Simulation summary

1. wurtzite GaN [P63mc, #186], F–Li defect pair (F_N–Li_Ga), charge 0, atom: N with 3 Ga at 1.88 to 1.90 Å and 1 Li at 1.97 Å, 2.0 Å from the defect: PBEsol ΔSCF on r2SCAN geometries (remark: such values missed their lab check) E_B(N 1s) − E_B(N 1s, perfect crystal) -1.01 eV